Calculations on gaseous MoH(CO)5 (name: pentacarbonylhydridomolybdenum) with ωB97M-V without VV10//ωB97X-D3(BJ) (remark: not checked against measurements) yield a static isotropic electronic polarizability α_iso of 18.8 Å3. Calculations on chlorine loss from adsorbed SiBr2Cl (SiBr2Cl* → SiBr2* + Cl*) on the Si/Ti-terminated C54-TiSi2(131) slab with bulk axes a < b < c with r2SCAN+rVV10//rev-vdW-DF2 (remark: the same calculation in rev-vdW-DF2 missed its lab check; a reactant or product has no intact minimum; further bonds break past the saddle) yield an activation energy from the adsorbed reactant of 0.18 eV. With GGA-PBEsol, we obtain for cubic zinc-blende ZnO with 50% of the cations substituted by Cd (zero stress, one Zn24Cd24O48 special quasirandom structure (SQS)) (remark: not checked against measurements) a ΔE vs. wurtzite (B4) of 14.7 meV per formula unit. Calculations on a C atom (in C4H11O2Si; bonded to 2 H and 2 C) of the adsorbed product of the step O-Si(nPr)(OMe)2* + H2O → O-Si(nPr)(OH)(OMe)* + MeOH (earlier: Si(nPr)(OMe)3 binds at O-H and loses OMe as MeOH) on am-SiO2 with a surface OH concentration of 4.1 per nm² (areal coverage of 0.69 per square nanometer) with r2SCAN on r2SCAN+rVV10 geometries (remark: one small patch, and a learned potential made the glass; the surface is metastable, as it has a lower form; the product may have lower forms) yield a net Bader charge of the carbon atom in the ground state of 0.08 e, a Bader charge of C with the core hole (hole charge included) of -1.06 e and a number of electrons gained by the adsorbate on core-hole formation from Bader analysis, which overestimates the charge transfer of 0.05. Calculations on wurtzite Zn0.67Mg0.33O with Sn on 4.17% of the cation sites and compensating vacancies on 4.17% of the cation sites (stress-free, one quasi-random Zn28Mg16Sn2O48 cell, single domain) with r²SCAN (remark: the same calculation in r2SCAN+rVV10 missed its lab check; functionals disagree widely) yield a piezoelectric tensor component d33 of 54.2 pm/V and a d33,f of a substrate-clamped film along the c axis of 21.25 pm/V. Calculations on tungsten on an iridium site at an antiphase domain boundary lying on (110) in AlIr (space group Pm-3m) (fault vector 1/2[1-11], slid laterally off the ideal configuration) with r²SCAN (remark: not checked against measurements; the reference site may not be converged; the guest's magnetic state differs between sites; this method probably overstates the magnetism) yield a segregation energy at the site closest to the fault plane (negative = bound) of 0.091 eV. With HSE06-D3(BJ)//r2SCAN+rVV10, we obtain for the ligand transfer F* + HBr → Br* + HF, which hands Br to a top Al atom (originally bonded to 3 O and 3 F) on fluorinated α-Al2O3(0001) with 15.3 F/nm² (1.37 nm² slab cell) (remark: not checked against measurements) a reactant adsorption energy before reaction (negative means binding) of -0.20 eV, an overall reaction energy, separated reactants to separated products of 1.17 eV, a final-state energy before desorption, relative to the separated reactants of 1.08 eV and an energy of the desorbed gaseous product relative to its adsorbed state of 0.09 eV. Calculations on missing oxygen atom in amorphous Ga-Zn oxide with an Ga-to-Zn atomic ratio of 1:5 (realization no. 7 of the 150-atom cell) with DD-PBE0 + transition-state theory with r2SCAN prefactors (remark: a learned potential made the glass; not checked against measurements; corrected for the glass's own relaxation) yield a log10 D_eff [cm²/s] (T = 100 °C, E_F = CBM, trapping at q = 0) of -30.1, a log10 D_eff [cm²/s] (T = 200 °C, E_F = CBM, trapping at q = 0) of -24.1, a log10 D_eff [cm²/s] (T = 300 °C, E_F = CBM, trapping at q = 0) of -20.1 and a log10 D_eff [cm²/s] (T = 400 °C, E_F = CBM, trapping at q = 0) of -17.3.